Calculated properties

Task: estimate the DFT (r2SCAN) result for Sr2PtHfO6 (space group P21/c).
Answer: bulk-to-shear modulus ratio 2.15, compressional wave velocity 5.95 km/s, transverse speed of sound 3.19 km/s, average sound velocity 3.56 km/s, Debye temperature 451 K and glass limit of κ_lat 1.2 W m-1 K-1

Q: What does DFT (r2SCAN) give for NaBa3BiO6 (space group R-3c)?
A: The bulk-to-shear modulus ratio is 2.04, the compressional wave velocity is 4.59 km/s, the transverse speed of sound is 2.50 km/s, the average sound velocity is 2.78 km/s, the Debye temperature is 320 K and the glass limit of κ_lat is 0.80 W m-1 K-1.

Q: What does DFT (r2SCAN) give for orthorhombic PdSr2Ba3 (space group Immm, #71) (remark: metallic, and in good metals electrons carry most of the heat)?
A: The bulk-to-shear modulus ratio is 1.83, the compressional wave velocity is 2.44 km/s, the transverse speed of sound is 1.37 km/s, the average sound velocity is 1.53 km/s, the Debye temperature is 121 K and the glass limit of κ_lat is 0.20 W m-1 K-1.

Task: estimate the DFT (r2SCAN) result for tetragonal Al5RuHf (space group P4/mmm, #123) (remark: metallic, and in good metals electrons carry most of the heat).
Answer: bulk-to-shear modulus ratio 1.64, compressional wave velocity 6.20 km/s, transverse speed of sound 3.60 km/s, average sound velocity 3.99 km/s, Debye temperature 465 K and glass limit of κ_lat 1.1 W m-1 K-1

Task: estimate the r2SCAN+U result for FeAl2(PO4)3 (space group P1).
Answer: bulk-to-shear modulus ratio 0.46, compressional wave velocity 4.22 km/s, transverse speed of sound 3.15 km/s, average sound velocity 3.39 km/s, Debye temperature 409 K and glass limit of κ_lat 0.96 W m-1 K-1

Q: What does DFT (r2SCAN) give for orthorhombic SnRhCa3 (space group Fmmm, #69) (remark: metallic, and in good metals electrons carry most of the heat)?
A: The bulk-to-shear modulus ratio is 2.20, the compressional wave velocity is 4.08 km/s, the transverse speed of sound is 2.17 km/s, the average sound velocity is 2.43 km/s, the Debye temperature is 242 K and the glass limit of κ_lat is 0.53 W m-1 K-1.

Q: What does DFT (r2SCAN) give for triclinic BaCu2P2O8 (space group P-1, #2)?
A: The bulk-to-shear modulus ratio is 1.73, the compressional wave velocity is 5.01 km/s, the transverse speed of sound is 2.86 km/s, the average sound velocity is 3.18 km/s, the Debye temperature is 409 K and the glass limit of κ_lat is 1.1 W m-1 K-1.

Task: estimate the r2SCAN+rVV10 result for triclinic C12H16N2O12 (space group P-1, #2).
Answer: bulk-to-shear modulus ratio 2.09, compressional wave velocity 4.56 km/s, transverse speed of sound 2.46 km/s, average sound velocity 2.75 km/s, Debye temperature 400 K and glass limit of κ_lat 1.3 W m-1 K-1

Task: estimate the DFT (r2SCAN) result for YZr7 (space group Fm-3m) (remark: metallic, and in good metals electrons carry most of the heat).
Answer: bulk-to-shear modulus ratio 2.59, compressional wave velocity 4.43 km/s, transverse speed of sound 2.24 km/s, average sound velocity 2.51 km/s, Debye temperature 258 K and glass limit of κ_lat 0.59 W m-1 K-1

Task: estimate the DFT (r2SCAN) result for tetragonal Co2ScP2 (space group I4/mmm, #139) (remark: metallic, and in good metals electrons carry most of the heat).
Answer: bulk-to-shear modulus ratio 1.68, compressional wave velocity 7.35 km/s, transverse speed of sound 4.23 km/s, average sound velocity 4.70 km/s, Debye temperature 601 K and glass limit of κ_lat 1.6 W m-1 K-1

Task: estimate the DFT (r2SCAN) result for tetragonal NiFeLaSi2 (space group I-4m2, #119) (remark: metallic, and in good metals electrons carry most of the heat).
Answer: bulk-to-shear modulus ratio 1.62, compressional wave velocity 5.73 km/s, transverse speed of sound 3.33 km/s, average sound velocity 3.70 km/s, Debye temperature 431 K and glass limit of κ_lat 1.1 W m-1 K-1

Task: estimate the DFT (r2SCAN) result for orthorhombic Ga2RhSc (space group Cmcm, #63) (remark: metallic, and in good metals electrons carry most of the heat).
Answer: bulk-to-shear modulus ratio 3.90, compressional wave velocity 4.81 km/s, transverse speed of sound 2.10 km/s, average sound velocity 2.37 km/s, Debye temperature 278 K and glass limit of κ_lat 0.77 W m-1 K-1

Task: estimate the DFT (r2SCAN) result for hexagonal Pd3Ti3GeSi2 (space group P-62m, #189) (remark: metallic, and in good metals electrons carry most of the heat).
Answer: bulk-to-shear modulus ratio 2.23, compressional wave velocity 6.13 km/s, transverse speed of sound 3.25 km/s, average sound velocity 3.63 km/s, Debye temperature 437 K and glass limit of κ_lat 1.2 W m-1 K-1

Q: What does DFT (r2SCAN) give for MgRuPtSn (space group Pmmm) (remark: metallic, and in good metals electrons carry most of the heat)?
A: The bulk-to-shear modulus ratio is 2.23, the compressional wave velocity is 4.83 km/s, the transverse speed of sound is 2.56 km/s, the average sound velocity is 2.86 km/s, the Debye temperature is 338 K and the glass limit of κ_lat is 0.87 W m-1 K-1.

Q: What does DFT (r2SCAN) give for cubic SnZn6Y12 (space group Im-3, #204) (remark: metallic, and in good metals electrons carry most of the heat)?
A: The bulk-to-shear modulus ratio is 3.03, the compressional wave velocity is 3.87 km/s, the transverse speed of sound is 1.85 km/s, the average sound velocity is 2.08 km/s, the Debye temperature is 208 K and the glass limit of κ_lat is 0.47 W m-1 K-1.

Q: What does DFT (r2SCAN) give for monoclinic Al2Ga5Mg5 (space group C2/m, #12) (remark: metallic, and in good metals electrons carry most of the heat)?
A: The bulk-to-shear modulus ratio is 2.79, the compressional wave velocity is 4.65 km/s, the transverse speed of sound is 2.29 km/s, the average sound velocity is 2.57 km/s, the Debye temperature is 287 K and the glass limit of κ_lat is 0.72 W m-1 K-1.

Task: estimate the DFT (r2SCAN) result for Ba6PdPt2Au (space group R3) (remark: metallic, and in good metals electrons carry most of the heat).
Answer: bulk-to-shear modulus ratio 2.46, compressional wave velocity 2.51 km/s, transverse speed of sound 1.29 km/s, average sound velocity 1.44 km/s, Debye temperature 125 K and glass limit of κ_lat 0.24 W m-1 K-1

Task: estimate the DFT (r2SCAN) result for cubic GaAuCuMg (space group F-43m, #216) (remark: metallic, and in good metals electrons carry most of the heat).
Answer: bulk-to-shear modulus ratio 5.28, compressional wave velocity 3.72 km/s, transverse speed of sound 1.45 km/s, average sound velocity 1.64 km/s, Debye temperature 196 K and glass limit of κ_lat 0.59 W m-1 K-1

Task: estimate the DFT (r2SCAN) result for hexagonal Ag6SrBa2 (space group P6/mmm, #191) (remark: metallic, and in good metals electrons carry most of the heat).
Answer: bulk-to-shear modulus ratio 2.31, compressional wave velocity 3.05 km/s, transverse speed of sound 1.60 km/s, average sound velocity 1.79 km/s, Debye temperature 174 K and glass limit of κ_lat 0.37 W m-1 K-1

Task: estimate the DFT (r2SCAN) result for Sc3BSb (space group Pm-3m) (remark: metallic, and in good metals electrons carry most of the heat).
Answer: bulk-to-shear modulus ratio 1.21, compressional wave velocity 6.42 km/s, transverse speed of sound 4.03 km/s, average sound velocity 4.44 km/s, Debye temperature 488 K and glass limit of κ_lat 1.1 W m-1 K-1

Task: estimate the r2SCAN+rVV10 result for monoclinic Co2La6N (space group C2/m, #12) (remark: metallic, and in good metals electrons carry most of the heat).
Answer: bulk-to-shear modulus ratio 3.98, compressional wave velocity 2.41 km/s, transverse speed of sound 1.05 km/s, average sound velocity 1.18 km/s, Debye temperature 115 K and glass limit of κ_lat 0.27 W m-1 K-1

Task: estimate the r2SCAN+U result for monoclinic V9O22 (space group P21/m, #11) (remark: metallic, and in good metals electrons carry most of the heat).
Answer: bulk-to-shear modulus ratio 1.79, compressional wave velocity 6.03 km/s, transverse speed of sound 3.41 km/s, average sound velocity 3.80 km/s, Debye temperature 490 K and glass limit of κ_lat 1.3 W m-1 K-1

Task: estimate the DFT (r2SCAN) result for orthorhombic CuPd4Fe (space group Cmmm, #65) (remark: metallic, and in good metals electrons carry most of the heat).
Answer: bulk-to-shear modulus ratio 2.91, compressional wave velocity 4.92 km/s, transverse speed of sound 2.39 km/s, average sound velocity 2.68 km/s, Debye temperature 332 K and glass limit of κ_lat 0.93 W m-1 K-1

Task: estimate the DFT (r2SCAN) result for La3Pt4Al2 (space group C2/m) (remark: metallic, and in good metals electrons carry most of the heat).
Answer: bulk-to-shear modulus ratio 6.04, compressional wave velocity 3.35 km/s, transverse speed of sound 1.23 km/s, average sound velocity 1.40 km/s, Debye temperature 148 K and glass limit of κ_lat 0.41 W m-1 K-1